Computed values

Calculations on the reaction MoH2Cp2* → MoH2(Cp)* + (Cp)* on Mo(321) precovered with 1.8 (Cp) per nm² (supercell area of 1.67 nm²) with harmonic transition-state theory on rev-vdW-DF2 (remark: this method missed its lab check on clean surfaces' barriers; an adsorbate's ring lies on the surface, and has nearly left its metal; an adsorbed state may be short-lived; it may split as it lands; the barrier may be far too high, as the path may not begin at the reactant's lowest pose; may be too fast, as any rise to the separated fragments isn't counted) yield a log10 of the forward rate constant in s⁻¹ at 200 °C of 6.2, a log10 of the forward rate constant in s⁻¹ at 300 °C of 7.3 and a log10 of the forward rate constant in s⁻¹ at 400 °C of 8.1. With harmonic transition-state theory on r²SCAN+rVV10//rev-vdW-DF2, we obtain for the reaction Rh(acac)(cod)* → Rh(acac)* + cod* on Rh(211) precovered with 4.5 Si per nm² (1.78 nm² cell, acac: acetylacetonate, cod: 1,5-cyclooctadiene) (remark: the same calculation in rev-vdW-DF2 missed its lab check on clean surfaces' barriers; DFT didn't follow the whole path; the slab's lower magnetic state isn't used; may be too fast, as any rise to the separated fragments isn't counted) a log10 of the forward rate constant in s⁻¹ at 200 °C of 1.6, a log10 of the forward rate constant in s⁻¹ at 300 °C of 3.8, a log10 of the forward rate constant in s⁻¹ at 400 °C of 5.4 and a log10 of the reactive sticking coefficient at 300 °C of 0.0. Calculations on the reaction BF* → B* + F* on Ir(100) with harmonic transition-state theory on RPBE//rev-vdW-DF2 yield a log10 of the forward rate constant in s⁻¹ at 200 °C of -8.2, a log10 of the forward rate constant in s⁻¹ at 300 °C of -4.6, a log10 of the forward rate constant in s⁻¹ at 400 °C of -2.0 and a log10 of the reverse reaction rate per site in s⁻¹ at unit coverages and 300 °C of 7.3. Calculations on HCOOH(ads) → COOH(ads) + H(ads) on chd-precovered (1.9 nm⁻²) Ru(0001) (1.59 nm² cell, chd: 1,3-cyclohexadiene) with harmonic transition-state theory on rev-vdW-DF2 (remark: this method missed its lab check on clean surfaces' barriers) yield a log10 of the forward rate constant in s⁻¹ at 200 °C of 10.7, a log10 of the forward rate constant in s⁻¹ at 300 °C of 11.1, a log10 of the forward rate constant in s⁻¹ at 400 °C of 11.3 and a log10 of the reverse reaction rate per site in s⁻¹ at unit coverages and 300 °C of 4.1. Calculations on the bond-breaking step that turns adsorbed CH3C(C)C(C)CH3 into adsorbed CH3C(C)C(C)CH2 plus hydrogen adatom on Al/Ru-terminated RuAl(110) with harmonic transition-state theory on rev-vdW-DF2 (remark: this method missed its lab check on barriers) yield a log10 of the forward rate constant in s⁻¹ at 200 °C of 3.3, a log10 of the forward rate constant in s⁻¹ at 300 °C of 4.8, a log10 of the forward rate constant in s⁻¹ at 400 °C of 5.9 and a log10 of the reverse reaction rate per site in s⁻¹ at unit coverages and 300 °C of 6.1. With harmonic transition-state theory on optB88-vdW//rev-vdW-DF2, we obtain for the elementary step *SiClN(CH3)2 → *SiN(CH3)2 + *Cl on the Ni/Si-terminated (010) facet of NiSi in the cell setting with b < a < c (remark: the same calculation in rev-vdW-DF2 missed its lab check on barriers) a log10 of the forward rate constant in s⁻¹ at 200 °C of 5.2, a log10 of the forward rate constant in s⁻¹ at 300 °C of 6.5, a log10 of the forward rate constant in s⁻¹ at 400 °C of 7.5 and a log10 of the reverse reaction rate per site in s⁻¹ at unit coverages and 300 °C of 7.2. With harmonic transition-state theory on r²SCAN+rVV10//rev-vdW-DF2, we obtain for the reaction CH3CH(CH3)CH3* → CH3CH(CH2)CH3* + H* on Al/Cu-terminated θ-CuAl2(101) (remark: the same calculation in rev-vdW-DF2 missed its lab check on barriers) a log10 of the forward rate constant in s⁻¹ at 200 °C of -2.5, a log10 of the forward rate constant in s⁻¹ at 300 °C of 0.0, a log10 of the forward rate constant in s⁻¹ at 400 °C of 1.8, a log10 of the reverse reaction rate per site in s⁻¹ at unit coverages and 300 °C of -0.2 and a log10 of the reactive sticking coefficient at 300 °C of -12.3. With harmonic transition-state theory on RPBE//rev-vdW-DF2, we obtain for the splitting of surface-bound WBr5 into adsorbed WBr4 and one bromine adatom on the silicon-terminated (112) face of tetragonal WSi2 precovered with 5.6 iodine atoms per square nanometer (supercell area of 1.24 nm²) (remark: the surface itself rearranges; the layer has a lower arrangement that the search missed; the layer rearranges into a higher form than its reference, and a lower one may exist; may include a further rebuilding of the surface; may be too fast, as any rise to the separated fragments isn't counted; the reactant is unbound in this method, so this means little) a log10 of the forward rate constant in s⁻¹ at 200 °C of -3.6, a log10 of the forward rate constant in s⁻¹ at 300 °C of -0.9 and a log10 of the forward rate constant in s⁻¹ at 400 °C of 1.1.